DFT results

tetragonal Ga2Ru2La (I4/mmm); r2SCAN meta-GGA; Ru–Ga nearest-neighbor distance 2.47 Å; La–Ru nearest-neighbor distance 3.25 Å